LiCmTi₂O₆ (space group Pmc2₁)
functional: DFT (r2SCAN)
mean atomic volume: 11.2 A^3/atom